Simulation summary

Calculations on a neutral vanadium-on-Rh antisite in rhombohedral Hf$_{2}$V$_{3}$Rh (space group R$\bar{3}$m, No. 166) (vs. pure elements, 24 atoms/cell) with optB88-vdW (remark: doubtful: it includes the strain energy of another functional's geometry) yield an energy of formation of 1.70 eV.

With HISS, we obtain for cubic HfRuFeGa(110) surface (space group F$\bar{4}$3m, No. 216) (thickness t = 8.6 Å) a work function of 4.37 eV.

Calculations on Sb on the Se site (next to 1 Si and 1 Sn) in monoclinic SnGe$_{2}$SiSe$_{8}$ (space group P2, No. 3) (1 in every 16 substituted) with GW (G0W0@r2SCAN) yield a calculated maximum gap around the Fermi energy of 1.229 eV and a calculated energy of the lowest unoccupied state relative to the highest occupied state of 1.229 eV.

With PBEsol+D3, we obtain for a neutral Se-on-Te antisite (site 1 of 3) in trigonal Cd$_{5}$ZnSe$_{3}$Te$_{3}$ (space group P3m1, No. 156) (vs. pure elements, 36 atoms/cell) (remark: doubtful: it includes the strain energy of another functional's geometry) an energy of formation of -0.46 eV.

With r2SCAN+rVV10, we obtain for cubic Ti$_{3}$Cu$_{2}$O(001) surface (space group P4$_{1}$32, No. 213) (thickness t = 10.0 Å) a surface energy σ of 2.46 J m-2.

Calculations on tetragonal Y$_{3}$CuAg$_{2}$ (space group P4/mmm, No. 123) with HSEsol yield a V/N of 22.4 A^3/atom.

With PBEsol, we obtain for tetragonal HfTiCoIn (space group P4mm, No. 99) an enthalpy of formation of -0.26 eV atom⁻¹.

With HSE06, we obtain for the (11-20) surface of InGeGaTe3 (space group P3m1) (6.3 Å film) a calculated electronic band gap of 0.26 eV.

Calculations on cubic Mn$_{3}$Fe$_{8}$Si$_{5}$ (space group Pm$\bar{3}$m, No. 221) with HSE06 yield an enthalpy of formation of 0.22 eV atom⁻¹.

With HSE06, we obtain for cubic TaSi$_{3}$Ge$_{4}$ (space group P$\bar{4}$3m, No. 215) a calculated electronic band gap of 0.00 eV.

Calculations on a neutral Ta monovacancy (site 2 of 2) in monoclinic Hf$_{2}$Ta$_{2}$Se$_{7}$Te (space group Pm, No. 6) (vs. pure elements, 24 atoms/cell) with r2SCAN+D3(BJ) yield an energy of formation of 3.01 eV.

Calculations on Re on the In site in delafossite CuInO$_{2}$ (1 in every 7 substituted) with PBEsol+U (remark: doubtful: the moment doesn't fit the electron count, so bands are partly filled on this k-mesh) yield a total spin moment m$_{s}$ of the cell of 2.88 Bohr magnetons and a largest local spin magnetic moment μ$_{spin}$ of 2.135 Bohr magnetons.

With MS2, we obtain for cubic Ag$_{4}$MoWO$_{8}$ (space group F$\bar{4}$3m, No. 216) (remark: doubtful: it includes the strain energy of another functional's geometry) an enthalpy of formation of -1.17 eV atom⁻¹.

Calculations on NbMo4CuAl2 (space group Pm) with PBEsol yield a V/N of 15.0 A^3/atom.

With HSE06, we obtain for a neutral Cs vacancy (14-fold site) in Cs3Ag3P2 (space group R-3m) (32-atom cell, from the pure elements) (remark: doubtful: it includes the strain energy of another functional's geometry) an energy of formation of 1.92 eV.

With r2SCAN+D3(BJ), we obtain for As on the Se site (site 4 of 4) in hexagonal AlSe (space group P6$_{3}$mc, No. 186) (1 in every 24 substituted) a substitution energy of 1.99 eV.